Simulation summary

Cd2PbSSe2 in P-3m1, #164 was studied in AM05 (remark: without LO-TO splitting), where its highest optical phonon frequency at Γ equals 208 1/cm.